DFT results

According to SevenNet-0 (machine-learned potential), CaV2O6 [C2/m] (remark: doubtful: it relaxed to a cell whose proportions differ from the given one's by over 8%) has a volume of 16.1 Å³ per atom. According to optB88-vdW, Sr2WTiO6 [C2/m] (-2.4% uniaxial strain along [100]) has a calculated bandgap of 0.00 eV. According to DFT (PBEsol), Hg$_{2}$Pb$_{2}$SSe$_{3}$ [P3m1, #156] has a volume of 32.3 Å³ per atom. According to WC, Mn2AgAl3 [P4/mmm] (-4.5% uniaxial strain along [001]) has a net magnetization of 0.62 Bohr magnetons per atom.